Calculated properties

| crystal | case | theory | remark | result |
|---|---|---|---|---|
| polar orthorhombic (Pca21) Hf₀.₅Zr₀.₅O₂ with La on 12.5% of the cation sites and W on 6.25% of the cation sites | cell and ions relaxed to zero stress, single Hf₁₃Zr₁₃La₄W₂O₆₄ SQS cell | r2SCAN | not checked against measurements | unit-cell dimension a 5.373 angstrom; unit-cell dimension along the b axis 5.128 angstrom; cell length c 5.165 angstrom |
| Ruddlesden-Popper Sr₂TiO₄ with 1 Ti replaced by Zr per 4 formula units | SG P4/m, stress = 0, ideal RP axes a ≤ b | LDA | not checked against measurements | length of lattice vector a 3.869 angstrom; length of lattice vector b 3.869 angstrom; unit-cell dimension c 12.554 angstrom; formula-unit volume 93.96 Å³; average bond angle at the anions bridging octahedra 170.0 degrees |